Within PBE0-D3(BJ)//ωB97X-D3(BJ), the reactant complex of the gas-phase ligand exchange MoO2(acac)2 + Zn(C2H5)2 → MoO2(C2H5)(acac) + Zn(C2H5)(acac) (singlet; acac: acetylacetonate) (remark: not checked against measurements) is found to have an enthalpy at 298 K relative to the separated reactants of -52.4 kJ/mol.

SiCl$_4$(ads) → SiCl$_3$(ads) + Cl(ads) on Si-terminated CoSi$_2$(111) at an Cl precoverage of 9.0 nm⁻² (slab area 1.12 × 10⁻¹⁴ cm² per cell) was studied in r²SCAN+rVV10//rev-vdW-DF2 (remark: the same calculation in rev-vdW-DF2 missed its lab check on clean surfaces' barriers; the barrier may be too high, as the path starts above the reactants' lowest state; the saddle has no imaginary mode on a rigid slab; the surface itself rearranges; the layer rearranges into a higher form than its reference, and a lower one may exist; may include a further rebuilding of the surface; the saddle is mainly another motion than the bond's breaking), where its energy of the transition state relative to the gas-phase reactant equals 3.67 eV and its energy of the transition state less that on the clean surface, both relative to the gas equals 3.03 eV.

Within B2GP-PLYP-D3(BJ)//ωB97X-D3(BJ), the gas-phase dissociative ionization e⁻ + WCl5(thf) → WCl5⁺ + THF + 2 e⁻ (thf: tetrahydrofuran) (remark: not checked against measurements) is found to have a thermochemical threshold energy at 0 K of 9.59 eV.

H$_2$* → 2 H* on dmbd-precovered Ru(10-15) (1.8 dmbd nm⁻²) (1.69 nm² cell, dmbd: 2,3-dimethylbutadiene) was studied in rev-vdW-DF2 (remark: not checked against measurements; an adsorbed state may be short-lived; it may split as it lands), where its reaction energy (each species adsorbed separately) equals -0.76 eV.

Within r²SCAN, NbSi2 (space group P6222) (C40 structure, in tension along [0001], other stresses relaxed) is found to have a transverse strain (along [2-1-10], at 1% tensile strain) of -0.2 %, a transverse strain (along [2-1-10], at 2.5% tensile strain) of -0.5 %, a transverse strain (along [2-1-10], at 5% tensile strain) of -0.9 %, a transverse strain (along [2-1-10], at 7.5% tensile strain) of -1.4 %, a transverse strain (along [2-1-10], at 10% tensile strain) of -1.7 % and a transverse strain (along [2-1-10], at 12.5% tensile strain) of -2.0 %.

Within r²SCAN+rVV10, a shorted capacitor of monoclinic (P21/c) ZrO$_2$ (001) between Ta-ended TaN(111) electrodes (8 cation planes thick, clamped to the polar phase's lattice, twofold axis a along the polar phase's long axis, rock-salt TaN strained to fit the film, abrupt single-domain model, at the narrower of its two interfaces) (remark: not checked against measurements; the film reconstructed here) is found to have an areal density of contacts from the film's O to the electrode's Ta of 18.8 per nm², a shortest length of contacts from the film's O to the electrode's Ta of 2.06 Å, a mean length of contacts from the film's O to the electrode's Ta of 2.21 Å, an areal density of contacts from the film's Zr to the electrode's Ta of 28.8 per nm², a shortest length of contacts from the film's Zr to the electrode's Ta of 2.81 Å and a mean length of contacts from the film's Zr to the electrode's Ta of 3.35 Å.

Within PBEsol, the band of the bend of CH bonded to two C and Ru (mixed with the C-C stretch of CH bonded to two C and Ru; the highest in wavenumber of 5 such; 2 modes per cell) at the reacting site before the step O-Ru(C5H5)* + H2O + H2O → O-Ru(OH)* + CpH + H2O (earlier: RuCp2 binds at O-H and loses Cp as CpH) on alpha-cristobalite SiO$_2$ (101) surface carrying 4.9 × 10¹⁴ single silanols/cm² (computational cell 1.6 nm² in area) (remark: not checked against measurements; rough, from few k-points) is found to have an infrared intensity (per cell, summed over both in-plane directions) of 2.9 km/mol.

O vacancy with added N near the amorphous Al$_2$O$_3$/amorphous InGaZnO$_4$ interface (0.6 Å into the a-Al$_2$O$_3$ from interface 1) was studied in HSE06 (remark: one site in one model; the passivant doesn't stay bonded at the defect; its depth differs with its charge; this method missed its lab check), where its isotropic N-14 hyperfine coupling of the atom with the most spin (charge state +4) equals 43.6 MHz.